Calculated properties

| formula | space group | case | functional | remark | formation energy [eV] |
|---|---|---|---|---|---|
| monoclinic BaCaGeS₄ | P2₁/m | neutral calcium-site vacancy, 56-atom cell, from the pure elements | WC | doubtful: it includes the strain energy of another functional's geometry | 6.89 |